DFT results

At the r2SCAN+rVV10 level, SnLiCsCl4 (space group P21/m) shows a Cs 5p electron count per atom (filled states) of 6.0, a centre of gravity of the occupied Cs 5p states with respect to the top of the valence band of -6.59 eV, a Sn 5s electron count per atom (filled states) of 1.9, a centre of gravity of the occupied Sn 5s states with respect to the top of the valence band of -4.43 eV, a Sn 5p electron count per atom (filled states) of 1.4 and a Cl 3p electron count per atom (filled states) of 5.6.
At the r2SCAN+U level, RaMn3P3O12 (space group Imma) shows a Mn 3d electron count per atom (filled states) of 5.1, a centre of gravity of the occupied Mn 3d states with respect to the top of the valence band of -2.91 eV, a P 3p electron count per atom (filled states) of 1.1, a centre of gravity of the occupied P 3p states with respect to the top of the valence band of -6.17 eV, an O 2p electron count per atom (filled states) of 5.1 and a centre of gravity of the occupied O 2p states with respect to the top of the valence band of -4.04 eV.
At the DFT (r2SCAN) level, Pd5NbZr6 (space group Immm) shows a Zr 4d electron count per atom (filled states) of 2.9, a zirconium 4d band centre (filled states only, Fermi level at zero) of -2.27 eV, a Nb 4d electron count per atom (filled states) of 4.6, a niobium 4d band centre (filled states only, Fermi level at zero) of -1.40 eV, a Pd 4d electron count per atom (filled states) of 9.2 and a palladium 4d band centre (filled states only, Fermi level at zero) of -3.89 eV.
At the DFT (r2SCAN) level, Al2Fr2Sb2O7 (space group P-3m1) shows an O 2p electron count per atom (filled states) of 5.2 and a centre of gravity of the occupied O 2p states with respect to the top of the valence band of -2.06 eV.